First-principles data

According to optB88-vdW, LiGaSSe (Cm) has a harmonic average of the effective mass of holes over crystal directions of 0.576 m₀.
According to BEEF-vdW, HgBe5S3Se3 (P3m1) has a harmonic average of the effective mass of holes over crystal directions of 0.721 m₀.
At the LDA level, Al2AsSb (Pmm2) shows a harmonic average of the effective mass of holes over crystal directions of 0.291 m₀.
At the MS-B86bl level, InGa5Se5S (Cm) shows a harmonic average of the effective mass of holes over crystal directions of 0.324 m₀.
At the HSE06 level, SrCaMgAs2 (Cmc2_1) shows a harmonic average of the effective mass of holes over crystal directions of 0.342 m₀ and a highest Gamma-point phonon wavenumber of the calculated cell of 298.4 cm-1.
According to PBEsol+U, Sr2HgO3 (I4/mmm) has a harmonic average of the effective mass of holes over crystal directions of 0.710 m₀.
At the PBEsol level, BaSr3CaO5 (Cm) (remark: doubtful) shows a harmonic average of the effective mass of holes over crystal directions of 0.877 m₀.
According to TASK, ScBS3 (C2/m) has a harmonic average of the effective mass of holes over crystal directions of 0.807 m₀.
According to PBEsol, HgBiSbF8 (Cm) has a harmonic average of the effective mass of holes over crystal directions of 2.065 m₀ and a highest Gamma-point phonon wavenumber of the calculated cell of 523.5 cm-1.
According to r2SCAN, Ba2PbV6O18 (C222) (remark: doubtful) has a harmonic average of the effective mass of holes over crystal directions of 3.600 m₀.
At the MS0 level, Cs2NaAlBr6 (Fm-3m) (remark: doubtful) shows a harmonic average of the effective mass of holes over crystal directions of 1.381 m₀.
According to optB88-vdW, Hg3Al3S3IBr2 (P31m) has a harmonic average of the effective mass of holes over crystal directions of 0.592 m₀, a G_VRH of 11.05 GPa, an isotropic Young's modulus in the Voigt–Reuss–Hill (VRH) scheme of 28.29 GPa, a highest Gamma-point phonon wavenumber of the calculated cell of 484.3 cm-1 and a Poisson's ratio from the Hill-averaged bulk and shear moduli of 0.280.
At the PBEsol level, AgBiSTe (R3m) (remark: doubtful: the gap is so narrow that the bands may be inverted) shows a harmonic average of the effective mass of holes over crystal directions of 0.219 m₀.
At the LDA level, Cu2InGaO4 (C2/m) (remark: doubtful) shows a harmonic average of the effective mass of holes over crystal directions of 2.374 m₀.
According to r2SCAN+SOC, CuIn3P2S2 (P-4m2) (remark: doubtful: the gap is so narrow that the bands may be inverted) has a harmonic average of the effective mass of holes over crystal directions of 0.510 m₀.
At the WC level, Cu3Sc3SiSe8 (P-4) (remark: doubtful) shows a harmonic average of the effective mass of holes over crystal directions of 3.074 m₀.